First-principles data

1. reaction MoCp(CO)2(NO)* → MoCp(CO)(NO)* + CO* on Mo(321): r2SCAN+rVV10//rev-vdW-DF2 (remark: the same calculation in rev-vdW-DF2 missed its lab check; the barrier may be too low, as DFT didn't follow the whole path; it probably has a faster way to split) activation energy (E_a) relative to the adsorbed reactant state 0.58 eV, saddle-point energy with respect to the gaseous reactant -6.50 eV
2. dissociation of SiCl₂I₂* into SiCl₂I* and I* on Si-terminated hexagonal MoSi₂(10-11): optB88-vdW//rev-vdW-DF2 (remark: the same calculation in rev-vdW-DF2 missed its lab check; the surface itself rearranges) activation energy (E_a) relative to the adsorbed reactant state 0.47 eV, saddle-point energy with respect to the gaseous reactant -0.30 eV
3. the reaction AlBrCl* → AlBr* + Cl* on Al/Sc-terminated Al3Sc(111): r2SCAN+rVV10//rev-vdW-DF2 (remark: the same calculation in rev-vdW-DF2 missed its lab check) activation energy (E_a) relative to the adsorbed reactant state 0.21 eV
4. the reaction SiH3I* → SiH3* + I* on Si-terminated C49-TiSi2(021) (axes a < c < b): rev-vdW-DF2 (remark: this method missed its lab check; it probably has a faster way to split; the saddle is mainly another motion than the bond's breaking; further bonds break past the saddle) activation energy (E_a) relative to the adsorbed reactant state 0.00 eV, saddle-point energy with respect to the gaseous reactant -0.40 eV
5. CHNH₂(a) → CHNH(a) + H(a) on the Ir(111) facet: r2SCAN+rVV10//rev-vdW-DF2 (remark: the same calculation in rev-vdW-DF2 missed its lab check) activation energy (E_a) relative to the adsorbed reactant state 1.24 eV
6. H elimination from adsorbed cyclo[C(CH₂CH₃)CH₂CH₂CH₂CH₂] to adsorbed cyclo[C(CH₂CH₃)CH₂CH₂CH₂CH] plus adsorbed H on the Al-terminated RuAl(100) surface: optB88-vdW//rev-vdW-DF2 (remark: the same calculation in rev-vdW-DF2 missed its lab check) activation energy (E_a) relative to the adsorbed reactant state 1.08 eV
7. HCHO* dissociation to CH₂* + O* on Ni-terminated δ-Ni₂Si(100) (cell axes ordered b < a < c): rev-vdW-DF2 (remark: this method missed its lab check) activation energy (E_a) relative to the adsorbed reactant state 0.68 eV, saddle-point energy with respect to the gaseous reactant -0.40 eV
8. reaction O₂* → 2 O* on Si-terminated Mo₅Si₃(110): RPBE//rev-vdW-DF2 (remark: it probably has a faster way to split) activation energy (E_a) relative to the adsorbed reactant state 0.05 eV, saddle-point energy with respect to the gaseous reactant -2.14 eV
9. reaction AlClI(a) → AlI(a) + Cl(a) on Al-terminated γ-TiAl(110): rev-vdW-DF2 (remark: this method missed its lab check) activation energy (E_a) relative to the adsorbed reactant state 0.34 eV
10. reaction Ni(tmeda)Cl* → Ni(tmeda)* + Cl* on Si-terminated NiSi2(111), tmeda: tetramethylethylenediamine: RPBE//rev-vdW-DF2 (remark: the barrier may be far too high, as the path may not begin at the reactant's lowest pose; the top lies below the separated reactants or products) activation energy (E_a) relative to the adsorbed reactant state -0.12 eV
11. the reaction NO* → N* + O* on Al-terminated Al3Ti(110): r2SCAN+rVV10//rev-vdW-DF2 (remark: the same calculation in rev-vdW-DF2 missed its lab check) activation energy (E_a) relative to the adsorbed reactant state 0.12 eV
12. the reaction Ta(HF)NF3* → TaNF3* + HF* on N-terminated ε-TaN(10-11): r2SCAN+rVV10//rev-vdW-DF2 (remark: the same calculation in rev-vdW-DF2 missed its lab check; freeing the products takes more than this barrier; only an estimate, as no saddle converged; a reactant or product has no intact minimum; further bonds break past the saddle) activation energy (E_a) relative to the adsorbed reactant state 0.03 eV
13. dissociation step *CHCHC → *CHC + *CH on the (0001) facet of Ru: RPBE//rev-vdW-DF2 activation energy (E_a) relative to the adsorbed reactant state 0.94 eV
14. conversion of adsorbed ethylcyclopentadiene to surface-bound ethylcyclopentadienyl and atomic hydrogen on Rh(111), EtCpH: 1-ethylcyclopentadiene: r2SCAN+rVV10//rev-vdW-DF2 (remark: the same calculation in rev-vdW-DF2 missed its lab check; the slab's lower magnetic state isn't used) activation energy (E_a) relative to the adsorbed reactant state 0.26 eV, saddle-point energy with respect to the gaseous reactant -2.59 eV
15. reaction Mo(N(CH3)2)2(NH3)* → Mo(N(CH3)2)2(NH2)* + H* on Mo/N-terminated β-Mo2N(001): rev-vdW-DF2 (remark: this method missed its lab check; the barrier may be too low, as DFT didn't follow the whole path) activation energy (E_a) relative to the adsorbed reactant state 0.80 eV
16. elementary step Co(CH₃CH(CH₂)NC(CH₃)NCH(CH₃)CH₃)(ads) → Co(ads) + CH₃CH(CH₂)NC(CH₃)NCH(CH₃)CH₃(ads) on the mixed Co/Si-terminated CoSi(100) surface: r2SCAN+rVV10//rev-vdW-DF2 (remark: the same calculation in rev-vdW-DF2 missed its lab check; the energy of spin polarization is rev-vdW-DF2's; DFT didn't follow the whole path; the slab's lower magnetic state isn't used) activation energy (E_a) relative to the adsorbed reactant state 1.12 eV